{"formula": "AlMe3 adsorbed on bare Cu2O(111)", "case": "coverage 0.81 per nm², intact", "xc": "RPA@PBEsol//r2SCAN+rVV10", "remark": "not checked against measurements; counts from the monomer, though the vapour can be largely dimers; at best metastable, as a reacted form is lower in r2SCAN+rVV10", "E_slab+ads − E_slab − E_ads,free [eV]": -2.18}
{"formula": "an SnS-type monolayer of GeSe", "case": "at +1% biaxial strain, relaxed from a polar start", "xc": "DFT-r2SCAN", "remark": "not checked against measurements", "VBM relative to the vacuum level above [eV]": -5.258, "E_CBM − E_vac (top side) [eV]": -3.314}
{"formula": "aqueous [Zr(C₃H₂O₄)₂(H₂O)₄] complex", "case": "square antiprismatic, singlet, ligand bound by 4 carboxyl O; ligand, in any protonation state: malonate", "xc": "ωB97M-V/SMD//B3LYP-D4 with 12 explicit outer waters", "total intrinsic atomic orbital (IAO) charge on the outer waters [e]": 0.21}
{"formula": "SiMe3F adsorbed on amorphous SiO2 with 4.1 OH per nm²", "case": "coverage 0.69 per nm², intact", "xc": "rev-vdW-DF2//r2SCAN+rVV10", "remark": "the same calculation in r2SCAN+rVV10 missed its lab check; one small patch, and a learned potential made the glass; the surface is metastable, as it has a lower form", "E_slab+ads − E_slab − E_ads,free [eV]": -0.81}
{"formula": "AlN", "case": "Sn substitutional on Al (Sn_Al), charge state +1, free-carrier scattering neglected, defect concentration 1 × 10²⁰ cm⁻³, directionally averaged", "xc": "PBEsol (partly with r2SCAN force constants) + T-matrix and Boltzmann transport", "remark": "the same calculation in r2SCAN missed its lab check on dopants that give free carriers; the defect's scattering is probably a little low", "lattice thermal conductivity at 300 K with defect scattering from force-constant changes only [W/(m·K)]": 251}
{"formula": "amorphous HfO2 with 6.7 OH per nm²", "case": "reaction O-H* + Hf(NMe2)4 → O-Hf(NMe2)3* + HNMe2 (Hf(NMe2)4 = tetrakis(dimethylamido)hafnium) at a full inhibitor layer of methanethiol (bound by MeSH + OH* → CH3S* + H2O; 3.3 per nm²), less one molecule per cell,, 1.19 nm² cell", "xc": "HSE06-D3(BJ)//r2SCAN+rVV10", "remark": "not checked against measurements; one patch of a glass that a learned potential made", "apparent activation energy relative to the separated reactants [eV]": -1.42, "activation barrier from the adsorbed state [eV]": 0.08, "ΔE‡ shift of the TS level by the inhibitor (inhibited − uninhibited, best site on each) [eV]": 0.63, "reaction energy before product desorption, relative to the separated reactants [eV]": -1.98, "energy of the separated products relative to the separated reactants [eV]": -1.97}
{"formula": "gaseous Mo(CO)2(PMe3)⁺", "case": "doublet, cation of: dicarbonyl(trimethylphosphine)molybdenum", "xc": "PBE0-D3(BJ)//ωB97X-D3(BJ)", "Eel(quartet) − Eel(doublet) [eV]": 0.44}
{"formula": "macedonite (PbTiO₃)", "case": "C substitutional on O (C_O), 2c site, 2-fold coordinated by titanium, average site–Ti distance 1.97 Å", "xc": "DFT-r2SCAN", "dNN(C–O) at q = +4 [angstrom]": 1.29, "carbon displacement from the lattice site in the +4 charge state [angstrom]": 0.91, "dNN(C–Ti) at q = -2 [angstrom]": 1.96, "carbon displacement from the lattice site in the -2 charge state [angstrom]": 0.13}
{"formula": "a free-standing (001) film of 10 cation layers cut from rutile (P42/mnm) TiO2", "case": "2×2 cell, with 2 NH3 taken up on each face per 84 Å² cell", "xc": "PBEsol on r2SCAN+rVV10 geometries", "remark": "not checked against measurements; these methods wrongly put other TiO2 phases below rutile", "energy with respect to bulk rutile (P42/mnm) and gas-phase NH₃ at 0 K [meV per cation]": 225.5}
{"formula": "TaSi₂", "sg": "P6₄22, no. 181", "case": "(101̄2) slab, outer planes as cut: TaSi/Ta/TaSi/Si at depths of 0.0/0.5/0.9/1.3 Å", "xc": "RPBE//rev-vdW-DF2", "remark": "not checked against measurements", "WF [eV]": 3.79, "expt.": "TaSi2 (P6222): work function 4.71 eV (298 K)"}
{"formula": "polar orthorhombic (Pca21) ZrO2 with Ce on 6.25% of the cation sites", "case": "(111) film at 0% biaxial strain, one quasi-random Zr30Ce2O64 cell, uniform polarization reversal with oxygen crossing the cation planes, through Pbcm", "xc": "DFT-PBEsol", "remark": "the same calculation in r2SCAN+rVV10 missed its lab check; real films switch at far lower fields", "intrinsic switching field from the maximum slope of the energy path, forward [MV/cm]": 14.1, "backward intrinsic coercive field (maximum-slope estimate from the switching path) [MV/cm]": 14.1}
{"formula": "gas-phase reaction SiCl3CH2CHCH2 → SiCl3CHCHCH2 + H", "xc": "r2SCAN-D4//PBE0-D3(BJ)", "remark": "not checked against measurements", "ΔH_rxn at 298 K [kJ/mol]": 332.2}
{"formula": "CH₃NH(ads) → CH₂NH(ads) + H(ads) on the W(110) surface", "xc": "rev-vdW-DF2", "remark": "this method missed its lab check", "forward activation barrier from the adsorbed reactant [eV]": 0.62}
{"formula": "Cl-covered Ru(0001) (6.0 Cl atoms per nm² on the terrace)", "case": "etch step *RuO + *Cl → RuOCl(g) (the Ru is an adatom, and takes Cl from the terrace), in-plane supercell area: 1.01 nm2", "xc": "rev-vdW-DF2//r2SCAN+rVV10", "remark": "not checked against measurements; a structure isn't fully relaxed; its electronic state is in doubt; other bonds change too; the open-shell product is less sure; the product is barely a minimum", "overall activation energy with desorption included, taken as the largest climb from any state to a later one [eV]": 4.39}
{"formula": "non-crystalline InGaZnO₄", "case": "O atom (neighbours Ga at 1.85 Å (which has 4 O), Zn at 2.05 Å (4 O), In at 2.20 Å (5 O), Zn at 2.26 Å (4 O); 2.93 Å from the defect) at an O vacancy holding one H (charge +1; as H on metal; the missing O was bonded to 2 Ga and 1 Zn; nearest metals Ga at 1.9 Å, Zn at 2.4 Å, Ga at 2.9 Å, Ga at 3.0 Å and In at 3.5 Å)", "xc": "LAK ΔSCF on r2SCAN geometries", "remark": "not checked against measurements; a learned potential made the glass; without the cell's charged background, about 0.2 eV higher per unit of positive charge", "O 1s XPS binding energy shift vs. the mean over O atoms in the defect-free film [eV]": 0.51}
{"formula": "anatase TiO₂:V,N (1 V replacing Ti, 1 N replacing O, 8-formula-unit cell)", "case": "lowest-energy configuration found, zero stress, space group Cm, ideal anatase axes with a ≤ b", "xc": "DFT-PBEsol", "remark": "the same calculation in r2SCAN+rVV10 missed its lab check", "soft-mode frequency along the a axis [cm-1]": 246, "soft-mode frequency along the b axis [cm-1]": 162, "soft phonon frequency for polarization along c [cm-1]": 285, "relative contribution of the soft mode to the lattice dielectric constant along a": 0.75, "relative weight of the soft mode in the phonon part of the permittivity (E ∥ b)": 0.12, "c-axis soft-mode contribution normalized to the c-axis ionic dielectric constant": 0.34}
{"formula": "gaseous PBr", "case": "name: phosphorus monobromide", "xc": "ωB97X-D3(BJ)", "phosphorus–bromine distance [angstrom]": 2.165}
{"formula": "PtAl", "sg": "P2₁3, no. 198", "case": "freestanding 0.73 nm (100) film, slab of 6 atomic layers ending in Al/Pt on each side, both truncated 0.92 Å above the next Al/Pt plane, 300 K, current flow along the in-plane <100> axis of lower conductance", "xc": "DFT-r2SCAN", "remark": "not checked against measurements", "G_ball/W [G₀/nm]": 4.39, "area-specific ballistic conductance G_bal/A [×10¹⁵ S/m²]": 0.465, "ballistic conductance per unit area normalised by its bulk value": 2.30, "fraction of bulk conductivity at the same constant scattering time": 2.00}
{"formula": "gaseous OsCl4", "case": "name: osmium tetrachloride", "xc": "binary-encounter-Bethe (BEB) theory on Hartree-Fock orbitals with an ωB97M-V threshold", "remark": "not checked against measurements; Hartree-Fock's electronic state may differ from DFT's; a ground state's spin is unsure", "electron-impact ionization rate constant (Maxwellian EEDF, Te = 2 eV) [m³/s]": 2.9e-16, "electron-impact ionization rate constant (Maxwellian EEDF, Te = 3 eV) [m³/s]": 2.7e-15, "electron-impact ionization rate constant (Maxwellian EEDF, Te = 5 eV) [m³/s]": 2e-14, "electron-impact ionization rate constant (Maxwellian EEDF, Te = 10 eV) [m³/s]": 1.1e-13}
{"formula": "amorphous mixed oxide of indium, gallium and zinc in the atomic proportions 5:1:6", "case": "Zn atom (bonded to 4 O; 3.42 Å from the defect) at an O vacancy holding two H (charge 0; as two H on metals; the missing O was bonded to 2 In and 1 Ga; nearest metals Ga at 1.8 Å, In at 2.1 Å, Zn at 3.0 Å, In at 3.2 Å and Zn at 3.4 Å)", "xc": "LAK on r2SCAN geometries", "remark": "such values missed their lab check; a learned potential made the glass; includes a lasting rearrangement of the glass", "C_Q (e²qQ/h) of ⁶⁷Zn [MHz]": 23.9}
{"formula": "NiAl(110) (clean surface)", "case": "surface Ni atom (bonded to 6 Al and 3 Ni, and to N of the adsorbate; 0.2 Å below the adsorbate-free surface's top heavy atom; one of 2 alike) beside reacted NF3 (split into N (on Al and Ni) and 3 × F (on Al)), θ = 1.08 nm⁻²", "xc": "r2SCAN+rVV10", "remark": "other products may be lower", "minimum Ni–Al bond length [angstrom]": 2.25, "longest Ni–Al bond [angstrom]": 2.78, "length of the shortest nickel–nickel bond [angstrom]": 2.49, "maximum bond distance r_max(Ni–Ni) [angstrom]": 2.82, "bond length between surface Ni and adsorbate N [angstrom]": 1.86}
{"formula": "second transition state in the aqueous cleavage of the Si-O bond of Si(OSiH3)3-OH (a cluster model of SiO2) by HF2⁻ with NH4⁺", "case": "3 further explicit waters, etchant at 1 mol/L, its parts already together, associative path; at this point: H transfer", "xc": "B3LYP-D4/C-PCM", "Si–O distance to the leaving group [angstrom]": 1.795, "modulus of the imaginary frequency ωi [cm-1]": 153}
{"formula": "the gas-phase dissociation TaCl4(OSiMe3) → TaCl3(OSiMe3) + Cl", "xc": "B2GP-PLYP-D3(BJ)//ωB97X-D3(BJ)", "remark": "not checked against measurements", "ΔE_diss(0 K) [eV]": 4.09}
{"formula": "gas-phase reaction Ga(Me-amd)3 + H2O → Ga(OH)(Me-amd)2 + HMe-amd", "case": "Me-amd: N,N'-dimethylacetamidinato", "xc": "PBE0-D3(BJ)", "remark": "not checked against measurements", "heat of reaction at 298 K (ΔH, negative if exothermic) [kJ/mol]": 4.4, "ΔS_rxn at 298 K and 1 bar [J/(mol K)]": 33}